ThSi (space group I41/amd), (110) surface
functional: r²SCAN+rVV10
work function: 3.42 eV

intermetallic ThPd<sub>3</sub> (space group R-3m)
functional: r2SCAN
volume: 18.5 Å³/atom

Cu2CdGeO4 (space group P2/c), (010) surface
functional: r2SCAN
surface energy: 0.76 J/m2

(H3O)3(NO2)(NO3)4 (space group P63)
functional: r²SCAN+rVV10
shear modulus: 6 GPa
Young's modulus: 17 GPa

vanadium tungsten oxide V<sub>2</sub>W<sub>2</sub>O<sub>11</sub> (space group R-3m)
functional: r²SCAN+D4
net magnetic moment: 0.00 μB/atom

magnesium tantalum arsenide MgTaAs<sub>2</sub> (space group P6<sub>3</sub>/mmc), (10-11) facet
functional: r2SCAN
work function: 4.46 eV

SrPoO3 (space group P212121)
functional: r2SCAN
density: 6.91 g/cm³
energy above competing phases: -25 meV/atom
cohesive energy: 4.47 eV/atom

Ca<sub>12</sub>Ga<sub>8</sub>Al<sub>3</sub>Si<sub>12</sub>AsN<sub>36</sub> (space group P1), B at the Si position (B<sub>Si</sub>)
functional: r²SCAN, against HSE06's band edges
defect's donor level, below the conduction-band bottom: 1.81 eV
defect's acceptor level, above the valence-band top: 1.82 eV
defect's deepest level, from the nearer band edge: 1.81 eV

Be(HCO<sub>3</sub>)<sub>2</sub> (space group C2/c)
functional: r²SCAN+rVV10
density: 2.11 g/cm³
energy above competing phases: -2 meV/atom
cohesive energy: 5.33 eV/atom

Tl2BaO2 (space group R-3m)
functional: r²SCAN+rVV10
bulk modulus: 38 GPa

Nb<sub>5</sub>C<sub>4</sub>H (space group I4/m), (0 0 1) facet
functional: r2SCAN
remark: on (001), N next to Nb, H to C
energy of NH3's fragments side by side in r2SCAN: 0.03 eV

CuGeSbTe (space group P-42<sub>1</sub>m), (1 0 3) facet
functional: r²SCAN+rVV10
work function: 4.87 eV